amorphous In-Zn oxide (In:Zn = 1:1), Zn atom (neighbours O at 1.87, 1.93 and 2.15 Å; H at 1.54 Å; nearest metal Zn at 2.83 Å; 1.54 Å from the defect) at an O vacancy with one H 3.6 Å away (charge -1; as H on metal; the missing O was bonded to 1 In and 3 Zn; the metals nearest to the vacant site are In at 2.0 Å, Zn at 2.1 Å, In at 2.4 Å, In at 2.6 Å and Zn at 3.1 Å) by r2SCAN ΔSCF (remark: not checked against measurements; a learned potential made the glass; it may ionize in a larger cell; metals trap two of the electrons, and in HSE06 such forms are almost never as stable as charge +1; without the cell's charged background, about 0.2 eV higher per unit of positive charge) → Zn 2p XPS binding energy shift vs. the mean over Zn atoms in the defect-free film 0.17 eV
amorphous In-Ga-Zn oxide (In:Ga:Zn = 3:2:1), Zn atom (neighbours O at 1.94, 1.99, 2.08 and 2.17 Å; H at 1.85 Å; nearest metal In at 3.08 Å; 1.85 Å from the defect) at interstitial H (charge -1; as H on metal; nearest metals Zn at 1.8 Å, In at 1.9 Å, Ga at 2.6 Å, Ga at 3.0 Å and In at 3.0 Å) by LAK ΔSCF on r2SCAN geometries (remark: not checked against measurements; a learned potential made the glass; usually not the lowest form at this charge; without the cell's charged background, about 0.2 eV higher per unit of positive charge) → Zn 2p XPS binding energy shift vs. the mean over Zn atoms in the defect-free film -0.16 eV
amorphous In-Ga-Zn oxide (In:Ga:Zn = 1:1:4), Zn atom (neighbours O at 1.92, 1.93, 2.00 and 2.08 Å; nearest metal Zn at 2.96 Å; 2.37 Å from the defect) at interstitial H (charge +1; as a hydroxyl; nearest metals Zn at 2.4 Å, Ga at 2.4 Å, Zn at 2.6 Å, In at 2.7 Å and Ga at 2.8 Å) by r2SCAN ΔSCF (remark: not checked against measurements; a learned potential made the glass; includes a lasting rearrangement of the glass; without the cell's charged background, about 0.2 eV higher per unit of positive charge) → Zn 2p XPS binding energy shift vs. the mean over Zn atoms in the defect-free film 0.59 eV
amorphous oxide of Ga and Zn in the atomic ratio 1:5, Zn atom (with a share of the trapped electrons; neighbours O at 2.05, 2.06 and 2.14 Å; nearest metal Zn at 2.42 Å; 3.67 Å from the defect) at interstitial H (charge -1; as a hydroxyl; nearest metals Zn at 2.3 Å, Zn at 2.3 Å, Zn at 2.4 Å, Zn at 2.6 Å and Zn at 2.9 Å) by HSE06 ΔSCF on r2SCAN geometries (remark: not checked against measurements; a learned potential made the glass; it may ionize in a larger cell; metals trap two of the electrons, and in HSE06 such forms are almost never as stable as charge +1; includes a lasting rearrangement of the glass; without the cell's charged background, about 0.2 eV higher per unit of positive charge) → Zn 2p XPS binding energy shift vs. the mean over Zn atoms in the defect-free film -0.53 eV
In-Ga-Zn oxide (amorphous, 1:1:2 metal atomic ratio), Zn atom (neighbours O at 1.92, 1.97, 2.00 and 2.21 Å; nearest metal Zn at 2.91 Å; 2.33 Å from the defect) at interstitial H (charge +1; as a hydroxyl; nearest metals Zn at 2.3 Å, Zn at 2.4 Å, Ga at 2.8 Å, Zn at 3.1 Å and Ga at 3.2 Å) by HSE06 ΔSCF on r2SCAN geometries (remark: not checked against measurements; a learned potential made the glass; without the cell's charged background, about 0.2 eV higher per unit of positive charge) → Zn 2p XPS binding energy shift vs. the mean over Zn atoms in the defect-free film 0.57 eV
a-SiO2 on a-InGaZnO4 (model 2), Zn atom (bonded to 3 O at 1.89 to 1.97 Å and 1 F at 2.14 Å; bonded to the added F; 4.2 Å into the amorphous InGaZnO4 from the interface) at an O vacancy with added F (charge +1; 3.5 Å into the amorphous InGaZnO4 from the interface) in a stack by PBEsol ΔSCF on HSE06 geometries (remark: atoms' shifts narrowly missed their lab check; one small model of the interface) → ΔE_B(Zn 2p) relative to the same atom in the defect-free system 0.74 eV, Zn 2p initial-state shift referenced to the same atom without the defect 0.66 eV, screening part of the defect-induced Zn 2p core-level shift (same atom, with vs. without the defect) 0.08 eV
amorphous oxide of Ga and Zn in the atomic ratio 1:2, Zn atom (neighbours O at 1.91, 2.03 and 2.05 Å; H at 1.66 Å; nearest metal Zn at 2.55 Å; 1.66 Å from the defect) at an O vacancy holding two H (charge 0; as two H on metals; the missing O was bonded to 1 Ga and 3 Zn; nearest metals Ga at 1.7 Å, Zn at 2.2 Å, Zn at 2.4 Å, Zn at 2.5 Å and Zn at 3.3 Å) by LAK ΔSCF on r2SCAN geometries (remark: not checked against measurements; a learned potential made the glass; includes a lasting rearrangement of the glass) → Zn 2p XPS binding energy shift vs. the mean over Zn atoms in the defect-free film 0.30 eV
amorphous oxide of In and Zn in the atomic ratio 1:3, Zn atom (neighbours O at 1.94, 1.96 and 2.00 Å; H at 1.62 Å; nearest metal Zn at 3.11 Å; 1.62 Å from the defect) at interstitial H (charge -1; as H on metal; nearest metals Zn at 1.6 Å, Zn at 1.9 Å, In at 2.2 Å, Zn at 3.0 Å and Zn at 3.1 Å) by r2SCAN ΔSCF (remark: not checked against measurements; a learned potential made the glass; usually not the lowest form at this charge; without the cell's charged background, about 0.2 eV higher per unit of positive charge) → Zn 2p XPS binding energy shift vs. the mean over Zn atoms in the defect-free film 0.01 eV
amorphous In-Ga-Zn oxide (In:Ga:Zn = 1:3:2), Zn atom (neighbours O at 1.87, 1.89 and 1.90 Å; nearest metal Zn at 2.78 Å; 2.33 Å from the defect) at an O vacancy (charge +2; the missing O was bonded to 1 In, 1 Ga and 2 Zn; nearest metals Ga at 1.9 Å, Zn at 2.3 Å, Zn at 2.3 Å, In at 2.8 Å and Zn at 3.4 Å) by HSE06 ΔSCF on r2SCAN geometries (remark: not checked against measurements; a learned potential made the glass; without the cell's charged background, about 0.2 eV higher per unit of positive charge) → Zn 2p XPS binding energy shift vs. the mean over Zn atoms in the defect-free film 0.70 eV
amorphous oxide of Ga and Zn in the atomic ratio 1:1, Zn atom (with a share of the trapped electrons; neighbours O at 2.02, 2.06 and 2.09 Å; nearest metal Ga at 2.52 Å; 1.53 Å from the defect) at an O vacancy (charge 0; the missing O was bonded to 2 Ga and 1 Zn; nearest metals Zn at 1.5 Å, Ga at 1.6 Å, Ga at 2.5 Å, Zn at 3.0 Å and Ga at 3.3 Å) by r2SCAN ΔSCF (remark: not checked against measurements; a learned potential made the glass) → Zn 2p XPS binding energy shift vs. the mean over Zn atoms in the defect-free film 0.27 eV
amorphous In-Ga-Zn oxide (In:Ga:Zn = 2:1:2), metal atom (of those within 4 Å) whose 1s level changes most at interstitial H (charge +1) by HSE06 ΔSCF on r2SCAN geometries (remark: not checked against measurements; a learned potential made the glass; without the cell's charged background, about 0.2 eV higher per unit of positive charge; some sites aren't minima in HSE06; some sites include a lasting rearrangement of the glass) → site-averaged Zn 2p CLS (14 Zn sites, site BE minus mean Zn BE in the defect-free film) 0.05 eV, Zn 2p binding energy minus its mean value in the defect-free film (minimum over 14 Zn sites) -0.72 eV, maximum ΔE_B(Zn 2p) over 14 Zn-occupied sites, referenced to the mean for Zn in the defect-free film 0.64 eV
amorphous oxide of In and Zn in the atomic ratio 1:2, Zn atom (neighbours O at 1.90, 2.02 and 2.05 Å; H at 1.60 Å; nearest metal Zn at 2.92 Å; 1.6 Å from the defect) at interstitial H (charge -1; as H on metal; nearest metals Zn at 1.6 Å, In at 2.2 Å, Zn at 2.4 Å, In at 3.1 Å and Zn at 3.1 Å) by r2SCAN ΔSCF (remark: not checked against measurements; a learned potential made the glass; usually not the lowest form at this charge; without the cell's charged background, about 0.2 eV higher per unit of positive charge) → Zn 2p XPS binding energy shift vs. the mean over Zn atoms in the defect-free film -0.10 eV